Simulation summary

We ran r2SCAN+D3(BJ) on C4H9NO4Se (Pc) (at 2 GPa) (remark: doubtful) and found that its effective mass of electrons is 2.06 m_0.

When BaPtSr (P4/nmm) is calculated with HSE06, the calculated VBM–CBM gap is 0.0 eV.

We ran PBEsol on cesium hexafluoroplatinate(IV) (P-3m1) (+0.75% shear strain between [1-100] and [11-20]) and found that its strain energy E<sub>s</sub> is 0.251 meV per atom and its shear stress component is 0.119 GPa.

When Al<sub>3</sub>GaLa<sub>2</sub>Rh<sub>4</sub> (P-4m2) is calculated with PET-OMat-S (machine-learned potential), the B<sub>0</sub> is 109 GPa.